Simulation summary

When In2TiO5 (Pnma) is calculated with HSE06, the computed band gap is 3.74 eV. When In5As3S3 (Pmm2, orthorhombic) is calculated with DD-r²SCANH with spin-orbit coupling, the computed band gap is 1.19 eV. When TiRh3Zn2 (Cmmm) is calculated with r²SCAN+rVV10, the computed band gap is 0.00 eV. When thorium dicarbide (ThC2) (I4/mmm, tetragonal) is calculated with r²SCAN+rVV10, the computed band gap is 0.00 eV. In the lab, ThC2 (C2/c) shows a band gap of 0 eV (metallic, no gap). When NbTa2Se2S4 (Cm, monoclinic) is calculated with vdW-DF3-opt2, the computed band gap is 0.00 eV. When Li7AgMg48Sc8O64 (I4/mmm) is calculated with HSE06, the computed band gap is 4.65 eV. When KLiSe (P4/nmm) is calculated with DD-r²SCANH with spin-orbit coupling, the computed band gap is 4.60 eV. We ran HSE06 on Ga16Ag15TlSe24S8 (P1, triclinic) and found that its computed band gap is 1.37 eV.